We ran DFT (r2SCAN) on cubic W (Im3̄m, cubic) (fully relaxed (110)[11̄1] shear deformation) and found that its stiffness of the softest long-wavelength acoustic mode at a shear strain of 17.5% is 0.1 GPa. When CoSi2 (Fm-3m) (fluorite-type structure, in biaxial tension in (100), equal strains in the plane, free along its normal) is calculated with DFT (r2SCAN) (remark: past the first instability in r2SCAN), the stiffness of the softest long-wavelength acoustic mode at 14% biaxial strain is -4.4 GPa, the stiffness of the softest long-wavelength acoustic mode at 16% biaxial strain is -105.8 GPa, the stiffness of the softest long-wavelength acoustic mode at 18% biaxial strain is 0.1 GPa and the stiffness of the softest long-wavelength acoustic mode at 20% biaxial strain is 8.7 GPa. We ran DFT (r2SCAN) on cubic Al (Fm3̄m, cubic) ([112̄] shear on (111) at fixed hydrostatic p = 8 GPa, other σij relaxed, σ and ε taken with respect to the unsheared state at p) and found that its stiffness of the softest long-wavelength acoustic mode at a shear strain of 10.5% is 19.3 GPa and its stiffness of the softest long-wavelength acoustic mode at a shear strain of 14% is 9.9 GPa. When Pt (Fm-3m) (in shear on (110) along [001], other stresses relaxed) is calculated with DFT (r2SCAN) (remark: a lower, probably false magnetic state was set aside; past the first instability in r2SCAN), the stiffness of the softest long-wavelength acoustic mode at a shear strain of 7% is -11.8 GPa and the stiffness of the softest long-wavelength acoustic mode at a shear strain of 12.2% is -22.1 GPa. We ran DFT (r2SCAN) on cubic PtAl₂ (Fm3̄m, cubic) (C1 (fluorite) structure, fully relaxed tensile deformation in the [100] direction) (remark: past the first instability in r2SCAN) and found that its minimum eigenvalue of the acoustic tensor at 10% tensile strain is -7.9 GPa, its minimum eigenvalue of the acoustic tensor at 12.5% tensile strain is -18.7 GPa, its minimum eigenvalue of the acoustic tensor at 20% tensile strain is -36.7 GPa, its minimum eigenvalue of the acoustic tensor at 30% tensile strain is -67.1 GPa and its minimum eigenvalue of the acoustic tensor at 47.5% tensile strain is -29.3 GPa. When tetragonal WSi₂ (I4/mmm, tetragonal) (C11b-type structure, isotropic in-plane tensile strain in (100), perpendicular lattice spacing optimized) is calculated with DFT (r2SCAN), the stiffness of the softest long-wavelength acoustic mode at 6% biaxial strain is 118.1 GPa and the stiffness of the softest long-wavelength acoustic mode at 8% biaxial strain is 84.4 GPa. We ran DFT (r2SCAN) on hexagonal GaN (P6₃mc, hexagonal) (B4 structure, compression ∥ [21̄1̄0], uniaxial stress state) (remark: past the first instability in r2SCAN) and found that its ρv² of the softest acoustic phonon as q → 0 (compressive strain ε = 16%) is -5.4 GPa and its ρv² of the softest acoustic phonon as q → 0 (compressive strain ε = 26%) is -117.0 GPa. We ran DFT (r2SCAN) on hexagonal Ru (P6₃/mmc, hexagonal) (constant hydrostatic P = −2 GPa, tension ∥ [21̄1̄0], other σij relaxed, σ and ε referenced to the state under P alone) and found that its minimum eigenvalue of the acoustic tensor at 10% tensile strain is 60.7 GPa.